Simulation summary

SnSiO4 (space group C2221) (-1% biaxial strain in the (001) plane) was studied in DFT (PBEsol), where its a equals 7.115 angstrom, its unit-cell parameter b equals 7.140 angstrom, its lattice parameter c equals 7.496 angstrom, its ρ equals 3.677 g/cm³, its avg. NN distance r_NN equals 1.694 angstrom and its minimum first-shell distance around O equals 1.644 angstrom.